Computed values

At the r2SCAN level, Sr on Hf's site next to interstitial Cu in monoclinic HfO2 (space group P21/c) (in its lowest form at each charge) (remark: the supercell may bias an open shell's anisotropy; not checked against measurements) shows a lowest principal value of the force dipole tensor at defect charge q = 0 (positive when it dilates the crystal) of 18.8 eV, a middle principal value of the elastic dipole tensor P$_{ij}$ at q = 0 (positive = expands the crystal) of 23.1 eV and a largest principal value of the elastic dipole tensor in charge state 0 (positive for lattice expansion) of 34.3 eV. At the HSE06 level, the phosphorus–carbon complex (P$_{\mathrm{Si}}$–C$_{\mathrm{i}}$) in 4H-SiC (energetically preferred configuration in each charge state) (remark: not checked against measurements) shows a lowest principal value of the force dipole tensor at defect charge q = 0 (positive when it dilates the crystal) of 1.7 eV, a middle principal value of the elastic dipole tensor P$_{ij}$ at q = 0 (positive = expands the crystal) of 4.7 eV and a largest principal value of the elastic dipole tensor in charge state 0 (positive for lattice expansion) of 35.3 eV. According to HSE06, the carbon–vacancy complex (C$_{\mathrm{O}}$–V$_{\mathrm{O}}$) in θ-Al$_{2}$O$_{3}$ (space group C2/m) (in the lowest-energy configuration along its migration path) (remark: a rival form or path lies close; not checked against measurements) has a lowest principal value of the elastic dipole tensor for q = -2, E$_{F}$ = E$_{VBM}$ (positive = expansive) of 7.0 eV, an intermediate principal double-force moment of the defect (elastic dipole, positive = expansive), charge -2, Fermi level at the top of the valence band of 9.4 eV and a maximum principal elastic dipole, charge -2, E$_{F}$ − E$_{VBM}$ = 0 (positive for expansion) of 15.8 eV. At the HSE06 level, the sulfur–sodium complex (S$_{\mathrm{O}}$–Na$_{\mathrm{i}}$) in alpha-quartz SiO$_{2}$ (energetically preferred configuration in each charge state) (remark: depends on the cell's size; not checked against measurements) shows a lowest principal value of the elastic dipole tensor for q = -1, E$_{F}$ = E$_{VBM}$ (positive = expansive) of 2.3 eV, an intermediate principal double-force moment of the defect (elastic dipole, positive = expansive), charge -1, Fermi level at the top of the valence band of 7.8 eV and a maximum principal elastic dipole, charge -1, E$_{F}$ − E$_{VBM}$ = 0 (positive for expansion) of 16.0 eV.